{"formula": "silicon carbide", "sg": "R-3m", "xc": "PBE", "lattice constant a [Å]": 3.101, "cell length c [Å]": 16.03, "volumetric mass density [g cm⁻³]": 2.992, "average nearest-neighbor distance [Å]": 1.762, "shortest interatomic distance [Å]": 1.611, "experiment": "SiC (phase not stated): density 3.211 g/cm³ (black abrasive grain, 98.7% SiC)"}
{"formula": "TaFeSe4", "sg": "Cm", "xc": "PBE+D3(BJ)", "lattice constant a [Å]": 12.64, "lattice parameter b [Å]": 3.382, "cell length c [Å]": 5.596, "volumetric mass density [g cm⁻³]": 7.756, "average nearest-neighbor distance [Å]": 2.441, "interaxial angle β in the conventional cell [degrees]": 98.48}
{"formula": "Al5PAs4", "sg": "Imm2", "xc": "PBEsol", "lattice constant a [Å]": 3.990, "lattice parameter b [Å]": 19.94, "cell length c [Å]": 5.633, "volumetric mass density [g cm⁻³]": 3.451, "average nearest-neighbor distance [Å]": 2.424, "avg. distance from As to its 4 NNs [Å]": 2.455}
{"formula": "ZrHfN2", "sg": "Pmma", "case": "W at the Hf position (W(Hf)), 12.5% W-doped", "xc": "PBEsol", "lattice constant a [Å]": 5.424, "lattice parameter b [Å]": 3.123, "cell length c [Å]": 5.408, "mean dopant–neighbour distance over the 6 closest atoms [Å]": 2.210, "volume change per atom [%]": -0.990}
{"formula": "AlGaInAs3", "sg": "P3m1", "case": "Cd at the Ga position (Cd(Ga)), 1 out of 4", "xc": "r2SCAN", "lattice constant a [Å]": 4.123, "cell length c [Å]": 10.19, "mean dopant–neighbour distance over the 4 closest atoms [Å]": 2.619, "volume change per atom [%]": 1.541}
{"formula": "Ni3Pd3FeMn", "sg": "Pmmm", "xc": "r2SCAN", "lattice constant a [Å]": 3.685, "lattice parameter b [Å]": 3.737, "cell length c [Å]": 7.490}
{"formula": "Sn3TiS4Se4", "sg": "P3m1", "case": "Sb at the Sn position (Sb(Sn)) (next to 6 Se), 1 out of 9", "xc": "PBE+D3(BJ)", "lattice constant a [Å]": 3.680, "cell length c [Å]": 23.60, "mean dopant–neighbour distance over the 6 closest atoms [Å]": 2.717, "volume change per atom [%]": 0.006}
{"formula": "NaLiTaNbO6", "sg": "R3", "case": "Co substituting for Li, 1 in 4", "xc": "PBE", "lattice constant a [Å]": 5.383, "cell length c [Å]": 13.97, "mean dopant–neighbour distance over the 6 closest atoms [Å]": 2.214, "volume change per atom [%]": -0.034}
{"formula": "Zn5Se2Te3", "sg": "Cm", "case": "In substituting for Zn (site 1 of 5), 1 in 15", "xc": "PBE", "lattice constant a [Å]": 7.424, "lattice parameter b [Å]": 4.285, "cell length c [Å]": 17.59, "mean dopant–neighbour distance over the 4 closest atoms [Å]": 2.867, "volume change per atom [%]": 2.758}
{"formula": "AlGaInN3", "sg": "P3m1", "case": "Ge at the N position (Ge(N)) (next to 1 Ga and 3 In), 1 out of 18", "xc": "PBEsol", "lattice constant a [Å]": 3.282, "cell length c [Å]": 16.54, "mean dopant–neighbour distance over the 4 closest atoms [Å]": 2.408, "volume change per atom [%]": 3.733}
{"formula": "TiVHf2Si4", "sg": "Pm", "case": "W at the vanadium position (W(V)), 1 out of 4", "xc": "PBEsol", "lattice constant a [Å]": 5.050, "lattice parameter b [Å]": 3.692, "cell length c [Å]": 6.573, "mean dopant–neighbour distance over the 7 closest atoms [Å]": 2.651, "volume change per atom [%]": 0.158}
{"formula": "Sn2SSe", "sg": "R-3m", "xc": "PBE", "lattice constant a [Å]": 4.200, "cell length c [Å]": 20.63}
{"formula": "ruthenium aluminide", "sg": "P4/mmm", "case": "Ga at the Al position (Ga(Al)), -2.4% biaxial strain in the (001) plane, 1/16 doping", "xc": "PBEsol", "lattice constant a [Å]": 2.905, "cell length c [Å]": 3.052, "mean dopant–neighbour distance over the 8 closest atoms [Å]": 2.553, "volume change per atom [%]": 0.058}
{"formula": "PtSeTe", "sg": "P3m1", "xc": "PBE+D3(BJ)", "lattice constant a [Å]": 3.925, "cell length c [Å]": 4.890, "volumetric mass density [g cm⁻³]": 10.22, "average nearest-neighbor distance [Å]": 2.611, "mean spacing of neighbouring layers [Å]": 4.890}
{"formula": "ZrMoN2", "sg": "P-6m2", "xc": "PBE", "lattice constant a [Å]": 3.007, "cell length c [Å]": 5.640, "volumetric mass density [g cm⁻³]": 8.092, "average nearest-neighbor distance [Å]": 2.200, "shortest interatomic distance [Å]": 2.161}
{"formula": "VTiO3", "sg": "R3c", "case": "Hf at the Ti position (Hf(Ti)), 1 out of 8", "xc": "PBE", "lattice constant a [Å]": 5.048, "cell length c [Å]": 14.25, "mean dopant–neighbour distance over the 6 closest atoms [Å]": 2.092, "volume change per atom [%]": 1.525}
{"formula": "HfWN2", "sg": "P-6", "xc": "PBE", "lattice constant a [Å]": 5.232, "cell length c [Å]": 5.880, "volumetric mass density [g cm⁻³]": 13.95, "average nearest-neighbor distance [Å]": 2.122, "avg. distance from W to its 6 NNs [Å]": 2.153}
{"formula": "famatinite-type Cu3AsSe4", "case": "W at the As position (W(As)), 1 out of 4", "xc": "PBE", "lattice constant a [Å]": 5.650, "cell length c [Å]": 11.15, "mean dopant–neighbour distance over the 4 closest atoms [Å]": 2.387, "volume change per atom [%]": 0.009}
{"formula": "InAlP2", "sg": "R3m", "case": "Te substituting for P (site 5 of 8), 12.5% Te", "xc": "PBE", "lattice constant a [Å]": 4.091, "cell length c [Å]": 82.19, "mean dopant–neighbour distance over the 4 closest atoms [Å]": 2.746, "volume change per atom [%]": 5.431}
{"formula": "Sr2Sc2CAs2", "sg": "P-6m2", "xc": "r2SCAN", "lattice constant a [Å]": 4.062, "cell length c [Å]": 12.56}
{"formula": "Al5P4As", "sg": "R3m", "xc": "PBE", "lattice constant a [Å]": 3.925, "cell length c [Å]": 48.07}
{"formula": "CoMnNb2Sb2", "sg": "R3m", "xc": "PBE", "lattice constant a [Å]": 4.244, "cell length c [Å]": 20.59}
{"formula": "NiPd2Co", "sg": "Pmm2", "xc": "PBEsol", "lattice constant a [Å]": 2.637, "lattice parameter b [Å]": 3.605, "cell length c [Å]": 5.335}
{"formula": "MoVS2Se2", "sg": "P-6m2", "case": "biaxially strained by +2.4% in the ordered crystal's own (0001) plane", "xc": "PBE+D3(BJ)", "lattice constant a [Å]": 3.284, "cell length c [Å]": 12.13}
{"formula": "CuAgO", "sg": "Cmme", "xc": "PBE", "lattice constant a [Å]": 6.064, "lattice parameter b [Å]": 7.429, "cell length c [Å]": 4.219}
{"formula": "AlIn2NSb2", "sg": "P3m1", "xc": "PBEsol", "lattice constant a [Å]": 4.133, "cell length c [Å]": 10.38, "volumetric mass density [g cm⁻³]": 5.559, "average nearest-neighbor distance [Å]": 2.376, "shortest interatomic distance [Å]": 1.863}
{"formula": "MoWSi4", "sg": "P4/mmm", "xc": "PBEsol", "lattice constant a [Å]": 3.198, "cell length c [Å]": 7.820, "volumetric mass density [g cm⁻³]": 8.140, "average nearest-neighbor distance [Å]": 2.591, "shortest interatomic distance [Å]": 2.573}
{"formula": "NaAlAsI", "sg": "Fmmm", "xc": "PBE", "lattice constant a [Å]": 6.911, "lattice parameter b [Å]": 11.09, "cell length c [Å]": 11.72, "volumetric mass density [g cm⁻³]": 3.725, "average nearest-neighbor distance [Å]": 2.771, "shortest interatomic distance [Å]": 2.438}
{"formula": "MoRu7", "sg": "Cmm2", "xc": "PBEsol", "lattice constant a [Å]": 5.413, "lattice parameter b [Å]": 8.545, "cell length c [Å]": 4.688}
{"formula": "aluminum", "case": "thin (311)-oriented layer, film thickness ~11 Å", "xc": "PBEsol", "lattice constant a [Å]": 2.839, "lattice parameter b [Å]": 9.415, "average nearest-neighbor distance [Å]": 2.811, "z_max − z_min of the atomic positions [Å]": 9.619}
{"formula": "aluminum monoxycarbide", "sg": "P-6m2", "xc": "LDA", "lattice constant a [Å]": 3.426, "cell length c [Å]": 4.038, "volumetric mass density [g cm⁻³]": 3.316, "average nearest-neighbor distance [Å]": 1.978, "shortest interatomic distance [Å]": 1.978, "experiment": "Al2CO (wurtzite type, P63mc): density 3.09 g/cm³ (X-ray density, x-ray diffraction)"}
{"formula": "In2Sc3N5", "sg": "Immm", "xc": "PBEsol", "lattice constant a [Å]": 3.225, "lattice parameter b [Å]": 4.548, "cell length c [Å]": 15.98}